{"formula": "Br2 Cl1 Ti1", "sg": "Ama2", "xc": "HSE12", "total magnetic moment per atom [Bohr magnetons per atom]": 0.06}
{"formula": "Ag2 Au9 Co1", "sg": "C2/m", "xc": "PBEsol", "total magnetic moment per atom [Bohr magnetons per atom]": 0.15}
{"formula": "BaSr2FeO5", "sg": "Immm", "case": "spins alternating (110) planes", "xc": "PBEsol", "remark": "doubtful", "total magnetic moment per atom [Bohr magnetons per atom]": 0.03}
{"formula": "Ca2 Cr1 O4", "sg": "I4/mmm", "case": "+1.5% shear, axes [110] and [001]", "xc": "PBEsol", "total magnetic moment per atom [Bohr magnetons per atom]": 0.26}
{"formula": "Fe1 Ni5 Pd2", "sg": "I4/mmm", "case": "under 6 GPa pressure", "xc": "AM05", "total magnetic moment per atom [Bohr magnetons per atom]": 0.81}
{"formula": "CoFeBi2O8", "sg": "Cmmm", "xc": "PBEsol", "total magnetic moment per atom [Bohr magnetons per atom]": 0.35}
{"formula": "Al3 Pt2 U1", "sg": "P6/mmm", "xc": "HSE06", "remark": "not the ground state", "total magnetic moment per atom [Bohr magnetons per atom]": 0.43}
{"formula": "As1 Gd1 O1 Zn1", "sg": "P4/nmm", "xc": "PBEsol", "total magnetic moment per atom [Bohr magnetons per atom]": 1.75}